Simulation summary

Q: What does DFT-r2SCAN give for O$_{12}$WY$_{6}$ (space group R-3, #148) (remark: without LO-TO splitting)?
A: The top zone-centre optical mode is 796 1/cm.

Task: estimate the r2SCAN+U result for CuMnVO4 (space group Cmcm) (remark: without LO-TO splitting).
Answer: top zone-centre optical mode 832 1/cm

Q: What does DFT-r2SCAN give for HfMgN$_{2}$ (space group I4$_{1}$/amd, #141) (remark: without LO-TO splitting)?
A: The top zone-centre optical mode is 577 1/cm.

Task: estimate the r2SCANh result for O$_{8}$SnTi$_{3}$ (space group P2/m, #10) (remark: without LO-TO splitting).
Answer: top zone-centre optical mode 817 1/cm

Task: estimate the r2SCAN+rVV10 result for Br$_{6}$GdKNa$_{2}$ (space group R3, #146) (remark: without LO-TO splitting).
Answer: top zone-centre optical mode 173 1/cm

Task: estimate the r2SCANh result for MgHgGe2P4 (space group I-4) (remark: without LO-TO splitting).
Answer: top zone-centre optical mode 393 1/cm

Task: estimate the r2SCAN+U+rVV10 result for O$_{7}$WY$_{3}$ (space group Cmcm, #63) (remark: without LO-TO splitting).
Answer: top zone-centre optical mode 841 1/cm

Q: What does DFT-HSE06 give for ScMo2O6 (space group P21/c) (remark: without LO-TO splitting)?
A: The top zone-centre optical mode is 817 1/cm.

Task: estimate the DFT-r2SCAN result for Lu$_{6}$O$_{12}$W (space group R-3, #148) (remark: without LO-TO splitting).
Answer: top zone-centre optical mode 802 1/cm

Q: What does r2SCANh give for BaI$_{2}$O$_{6}$ (space group C2/c, #15) (remark: without LO-TO splitting)?
A: The top zone-centre optical mode is 827 1/cm.

Task: estimate the DFT-r2SCAN result for BGa$_{7}$N$_{8}$ (space group Cm, #8) (remark: without LO-TO splitting).
Answer: top zone-centre optical mode 770 1/cm

Q: What does PBE0 give for F$_{5}$KZr (space group P-1, #2) (remark: without LO-TO splitting)?
A: The top zone-centre optical mode is 595 1/cm.

Task: estimate the r2SCANh result for BaPd2S4 (space group P21/m) (remark: without LO-TO splitting).
Answer: top zone-centre optical mode 489 1/cm

Task: estimate the DFT-r2SCAN result for HfSi2O6 (space group C2/c) (remark: without LO-TO splitting).
Answer: top zone-centre optical mode 1146 1/cm

Q: What does PBE0 give for O$_{4}$Sc$_{2}$Sr (space group Cmcm, #63) (remark: without LO-TO splitting)?
A: The top zone-centre optical mode is 671 1/cm.

Q: What does r2SCANh give for Hf$_{7}$O$_{16}$Ti (space group P1, #1) (remark: without LO-TO splitting)?
A: The top zone-centre optical mode is 762 1/cm.